{"formula": "lithium aluminum arsenide (LiAlAs)", "sg": "P-3m1", "xc": "r2SCAN", "ρ [g/cc]": 3.07, "formation energy with respect to competing phases [meV/atom]": 51}
{"formula": "magnesium zinc oxide (MgZnO2)", "sg": "Fd-3m", "xc": "r2SCAN", "ρ [g/cc]": 5.32, "formation energy with respect to competing phases [meV/atom]": 49, "cohesive energy (E_coh) [eV atom⁻¹]": 4.46}
{"formula": "calcium rhenium nitride (Ca3ReN3)", "sg": "P63/m", "xc": "r2SCAN", "ρ [g/cc]": 4.84, "formation energy with respect to competing phases [meV/atom]": 70, "cohesive energy (E_coh) [eV atom⁻¹]": 4.95, "D(E_F) [per eV per atom]": 0.31}
{"formula": "scandium niobium nitride (ScNb2N3)", "sg": "C2/m", "xc": "r2SCAN", "ρ [g/cc]": 6.96, "formation energy with respect to competing phases [meV/atom]": 146, "cohesive energy (E_coh) [eV atom⁻¹]": 6.76, "D(E_F) [per eV per atom]": 0.35}
{"formula": "Cd3TeSe2", "sg": "Fdd2", "xc": "r2SCAN+rVV10", "ρ [g/cc]": 5.69, "formation energy with respect to competing phases [meV/atom]": 8, "cohesive energy (E_coh) [eV atom⁻¹]": 2.63}
{"formula": "scandium hafnium carbide (ScHf4C5)", "sg": "I4/m", "xc": "r2SCAN", "ρ [g/cc]": 10.87, "formation energy with respect to competing phases [meV/atom]": 29, "cohesive energy (E_coh) [eV atom⁻¹]": 7.71, "D(E_F) [per eV per atom]": 0.24}
{"formula": "copper beryllium aluminum oxide (CuBe3AlO5)", "sg": "R3m", "xc": "PBEsol", "ρ [g/cc]": 4.10, "formation energy with respect to competing phases [meV/atom]": 3}
{"formula": "β-Al2TiO5", "sg": "Cmcm", "xc": "r2SCAN", "ρ [g/cc]": 3.72, "formation energy with respect to competing phases [meV/atom]": 23, "cohesive energy (E_coh) [eV atom⁻¹]": 6.55, "lab value": "density = 3.68 g/cm³ (theoretical full density)"}
{"formula": "potassium magnesium titanium fluoride (K2Mg4TiF14)", "sg": "C2/m", "xc": "r2SCAN", "ρ [g/cc]": 3.09, "formation energy with respect to competing phases [meV/atom]": 14, "cohesive energy (E_coh) [eV atom⁻¹]": 4.91}
{"formula": "GdCuHg7Zn7Se8S8", "sg": "Cm", "xc": "r2SCANh", "ρ [g/cc]": 6.33, "formation energy with respect to competing phases [meV/atom]": 109}
{"formula": "indium aluminum antimonide (InAl2Sb3)", "sg": "P-4m2", "xc": "r2SCAN+rVV10", "ρ [g/cc]": 4.78, "formation energy with respect to competing phases [meV/atom]": 9, "cohesive energy (E_coh) [eV atom⁻¹]": 3.30}
{"formula": "cesium mercury carbide (Cs2Hg3C22)", "sg": "P2/m", "xc": "r2SCAN", "ρ [g/cc]": 4.90, "formation energy with respect to competing phases [meV/atom]": 28, "cohesive energy (E_coh) [eV atom⁻¹]": 6.35, "D(E_F) [per eV per atom]": 0.18}
{"formula": "intermetallic Ir2HgAl3", "sg": "P4/nmm", "xc": "r2SCAN", "ρ [g/cc]": 11.85, "formation energy with respect to competing phases [meV/atom]": 245, "cohesive energy (E_coh) [eV atom⁻¹]": 4.79, "D(E_F) [per eV per atom]": 0.42}
{"formula": "Rb3Y18Sn4Se17", "sg": "P1", "xc": "r2SCAN", "ρ [g/cc]": 5.36, "formation energy with respect to competing phases [meV/atom]": 7, "cohesive energy (E_coh) [eV atom⁻¹]": 4.98, "D(E_F) [per eV per atom]": 0.27}
{"formula": "intermetallic ScAg3Hg2", "sg": "C2/m", "xc": "r2SCAN", "ρ [g/cc]": 11.09, "formation energy with respect to competing phases [meV/atom]": 47, "cohesive energy (E_coh) [eV atom⁻¹]": 2.40, "D(E_F) [per eV per atom]": 0.31}
{"formula": "Th2CdZnAs2N2", "sg": "R-3m", "xc": "r2SCAN+rVV10", "ρ [g/cc]": 8.59, "formation energy with respect to competing phases [meV/atom]": 24, "cohesive energy (E_coh) [eV atom⁻¹]": 5.21}
{"formula": "scandium zirconium mercury boride (Sc3Zr6Hg4B16)", "sg": "P-3m1", "xc": "r2SCAN", "ρ [g/cc]": 7.72, "formation energy with respect to competing phases [meV/atom]": 21, "cohesive energy (E_coh) [eV atom⁻¹]": 5.95, "D(E_F) [per eV per atom]": 0.18}
{"formula": "GdFe15InSi15O48", "sg": "P1", "xc": "r2SCAN+U", "ρ [g/cc]": 4.28, "formation energy with respect to competing phases [meV/atom]": 21}
{"formula": "Be15Sc2Ge15N32", "sg": "P1", "xc": "r2SCANh", "ρ [g/cc]": 4.85}
{"formula": "normal spinel ZnV2O4", "xc": "r2SCAN", "ρ [g/cc]": 5.26, "formation energy with respect to competing phases [meV/atom]": -38, "cohesive energy (E_coh) [eV atom⁻¹]": 5.57, "lab value": "density = 5.17 g/cm³ (spinel, X-ray density)"}
{"formula": "zinc gallium oxide (Zn2Ga2O5)", "sg": "P63/mmc", "xc": "r2SCAN", "ρ [g/cc]": 5.94, "formation energy with respect to competing phases [meV/atom]": 88, "cohesive energy (E_coh) [eV atom⁻¹]": 4.38}
{"formula": "hafnium tantalum nitride (Hf2TaN3)", "sg": "P-3m1", "xc": "r2SCAN", "ρ [g/cc]": 14.28, "formation energy with respect to competing phases [meV/atom]": 147, "cohesive energy (E_coh) [eV atom⁻¹]": 7.43, "D(E_F) [per eV per atom]": 0.32}
{"formula": "TlAgZn14S16", "sg": "P3m1", "xc": "r2SCANh", "ρ [g/cc]": 4.45}
{"formula": "indium tantalum sulfide (InTa3S6)", "sg": "P-62m", "xc": "r2SCAN", "ρ [g/cc]": 6.19, "formation energy with respect to competing phases [meV/atom]": 7, "cohesive energy (E_coh) [eV atom⁻¹]": 5.54, "D(E_F) [per eV per atom]": 0.43}
{"formula": "LiCdZnGaO4", "sg": "Pc", "xc": "r2SCAN", "ρ [g/cc]": 5.41, "formation energy with respect to competing phases [meV/atom]": 22, "cohesive energy (E_coh) [eV atom⁻¹]": 4.10}
{"formula": "niobium selenide (NbSe2)", "sg": "P63/mmc", "xc": "vdW-DF-cx", "ρ [g/cc]": 6.63, "formation energy with respect to competing phases [meV/atom]": -30, "D(E_F) [per eV per atom]": 0.90, "lab value": "density = 6.28 g/cm³"}
{"formula": "cadmium chloride (CdCl2)", "sg": "R-3m", "xc": "r2SCAN+rVV10", "ρ [g/cc]": 4.11, "formation energy with respect to competing phases [meV/atom]": -123, "cohesive energy (E_coh) [eV atom⁻¹]": 2.75, "lab value": "density = 4.047 g/cm³ (hexagonal, 298 K), cohesive energy = 177.6 kcal/mol (298 K)"}
{"formula": "intermetallic Ti4Ni3Pd9", "sg": "P63/mmc", "xc": "r2SCAN", "ρ [g/cc]": 9.83, "formation energy with respect to competing phases [meV/atom]": 40, "cohesive energy (E_coh) [eV atom⁻¹]": 4.92, "D(E_F) [per eV per atom]": 0.32}
{"formula": "intermetallic Rh2PtSnBi2", "sg": "P63/mmc", "xc": "r2SCAN+rVV10", "ρ [g/cc]": 12.57, "cohesive energy (E_coh) [eV atom⁻¹]": 4.69, "D(E_F) [per eV per atom]": 0.468}
{"formula": "Zr2CN", "sg": "P63/mmc", "xc": "r2SCAN", "ρ [g/cc]": 6.70, "formation energy with respect to competing phases [meV/atom]": 287, "cohesive energy (E_coh) [eV atom⁻¹]": 7.19, "D(E_F) [per eV per atom]": 0.35}
{"formula": "Zn5Ga16Si3As24", "sg": "P2", "xc": "r2SCAN", "ρ [g/cc]": 5.15, "formation energy with respect to competing phases [meV/atom]": 25, "cohesive energy (E_coh) [eV atom⁻¹]": 3.19, "D(E_F) [per eV per atom]": 0.17}
{"formula": "Bi4Si3S12", "sg": "I-43d", "xc": "r2SCAN+rVV10", "ρ [g/cc]": 4.65, "formation energy with respect to competing phases [meV/atom]": 137, "cohesive energy (E_coh) [eV atom⁻¹]": 3.68}